Calculated properties

According to transition-state theory with Eckart tunneling on r²SCAN-D4//ωB97X-D3(BJ), the gas-phase ligand exchange AlH2Cl + SiH4 → AlH3 + SiH3Cl (remark: not checked against measurements) has a log10 of the rate constant in cm³ molecule⁻¹ s⁻¹ (100 °C, high-pressure limit) of -22.6, a log10 of the rate constant in cm³ molecule⁻¹ s⁻¹ (200 °C, high-pressure limit) of -20.5, a log10 of the rate constant in cm³ molecule⁻¹ s⁻¹ (300 °C, high-pressure limit) of -19.0 and a log10 of the rate constant in cm³ molecule⁻¹ s⁻¹ (400 °C, high-pressure limit) of -18.0.